formula  system  functional  remark  log10 of the equilibrium fractional coverage by the intact molecule, ignoring reactions (250 °C)
Ru (0001), bare  tricarbonyl(trimethylenemethane)ruthenium adsorbed on a full inhibitor layer of phenol (bound by phenol → C6H5O* + ½ H2; 2.5 per nm²), 1.57 nm² cell, gas at 10 Pa  transition-state theory on r2SCAN+rVV10  not checked against measurements; with estimated vibrations  -8.4